Computed values

SiF₄ on a suspended single layer of WS₂, 0.72 intact molecules per nm² | r2SCAN+rVV10 | shortest nonbonded Si···S distance between adsorbate Si and surface S: 3.46 Å | largest change in d(Si–F) from the free to the adsorbed molecule: 0.002 Å